- Co4Pd3Ni3 (space group P3m1, no. 156): EAM (force field) (remark: without LO-TO splitting) highest optical phonon frequency at Γ 301 1/cm
- Y2PdMn3Al4 (space group P-4m2): PBEsol (remark: without LO-TO splitting) highest optical phonon frequency at Γ 357 1/cm
- Sr2CoBiO6 (space group I4/m, no. 87): PBEsol (remark: without LO-TO splitting) highest optical phonon frequency at Γ 515 1/cm
- Au2AlBSe4 (space group I-4, no. 82): SevenNet-l3i5 (machine-learned potential) (remark: without LO-TO splitting) highest optical phonon frequency at Γ 476 1/cm